Computed values

Within HSE06 ΔSCF on r2SCAN+rVV10 geometries, a surface F atom (bonded to Hf, and to Hf of the adsorbate; 0.3 Å below the adsorbate-free surface's top heavy atom) beside intact adsorbed Hf(NMe2)4 on fluorinated (1̄11) surface of monoclinic HfO₂ with 18.3 F atoms per nm² (adsorbed at an areal density of 0.76/nm²) (remark: its lab check passed, but had no case like this; the surface is metastable, as it has a lower form; a bond of the surface opens) is found to have a core-level F 1s binding energy (from the vacuum level of the adsorbate-free surface, calibrated to one measured line) of 692.43 eV. Within PBEsol ΔSCF on r2SCAN+rVV10 geometries, an F atom (in C2HF3O2; bonded to C; one of 3 alike) of reacted CF3COOH (turned into C3H4F3O2 (with CH3 from the slab, on Si)) on α-cristobalite SiO2(101) with 2.4 OSiMe3 and 2.4 OH per nm² (coverage 0.61 per nm²) (remark: its lab check passed, but had no case like this; one of several forms of this termination; other products may be lower) is found to have a core-level F 1s binding energy (from the vacuum level of the adsorbate-free surface, calibrated to one measured line) of 692.97 eV. Within HSE06 ΔSCF on r2SCAN+rVV10 geometries, a surface F atom (bonded to Si, and to Zr of the adsorbate; level with the adsorbate-free surface's top heavy atom; one of 2 alike) beside reacted ZrCl4 (split into Cl3FZr (with F from the slab, on F) and Cl (on Si)) on dimerized Si(100) (2×1) with a monolayer of F, one on each dimer atom (adsorbed at an areal density of 0.85/nm²) (remark: its lab check passed, but had no case like this; other products may be lower) is found to have a core-level F 1s binding energy (from the vacuum level of the adsorbate-free surface, calibrated to one measured line) of 692.06 eV. An F atom (bonded to Mo, and to Ru of the surface; one of 3 alike) of intact adsorbed MoF6 on Ru(0001) surface with a 1/4 ML p(2×2) oxygen adlayer in hcp hollow sites (adsorbed at an areal density of 0.99/nm²) was studied in PBEsol ΔSCF on r2SCAN+rVV10 geometries (remark: its lab check passed, but had no case like this; partly dissociated, with a bond stretched by over 18%), where its core-level F 1s binding energy (from the Fermi level, calibrated to one measured line) equals 683.55 eV. Within PBEsol ΔSCF on r2SCAN+rVV10 geometries, an F atom (bonded to Mo, and to Al of the surface) of intact adsorbed MoF6 on amorphous Al₂O₃ bearing 7.2 fluorine atoms per square nanometer (adsorbed at an areal density of 0.90/nm²) (remark: its lab check passed, but had no case like this; one small patch, and a learned potential made the glass; the surface is metastable, as it has a lower form; at best metastable, as a reacted form is lower; less sure, as electrons probably drifted into a level that the hole pulls down) is found to have a core-level F 1s binding energy (from the vacuum level of the adsorbate-free surface, calibrated to one measured line) of 693.65 eV. An F atom (in F6Mo; bonded to Mo; one of 3 alike) of reacted MoF6 (turned into F6MoO (with O from the slab, on In and Zn)) on amorphous InGaZnO₄ surface at a coverage of 6.9 OH per nm² (adsorbed at an areal density of 0.86/nm²) was studied in PBEsol ΔSCF on r2SCAN+rVV10 geometries (remark: its lab check passed, but had no case like this; one small patch, and a learned potential made the glass; the surface is metastable, as it has a lower form; other products may be lower; less sure, as electrons probably drifted into a level that the hole pulls down), where its core-level F 1s binding energy (from the vacuum level of the adsorbate-free surface, calibrated to one measured line) equals 689.82 eV. An F atom (in C4F3; bonded to C; F-C 1.31 Å; one of 2 alike) of reacted hexafluorobutadiene (split into 3 × F (on Al and Ru) and C4F3 (on Al and Ru)) on bare RuAl(110) (coverage 1.00 per nm²) was studied in RPBE ΔSCF on r2SCAN+rVV10 geometries (remark: its lab check passed, but had no case like this; other products may be lower), where its core-level F 1s binding energy (from the Fermi level, calibrated to one measured line) equals 687.45 eV. Within r2SCAN ΔSCF on r2SCAN+rVV10 geometries, an F atom (in C4F5; bonded to C; F-C 1.37 Å; one of 3 alike) of reacted hexafluorobutadiene (split into C4F5 (on N) and F (on Si)) on amorphous Si₃N₄ with NH₂ and NH surface densities of 4.3 and 4.3 nm⁻², respectively (adsorbed at an areal density of 0.86/nm²) (remark: its lab check passed, but had no case like this; one small patch, and a learned potential made the glass; the surface is metastable, as it has a lower form; other products may be lower; less sure, as electrons probably drifted into a level that the hole pulls down) is found to have a core-level F 1s binding energy (from the vacuum level of the adsorbate-free surface, calibrated to one measured line) of 690.97 eV.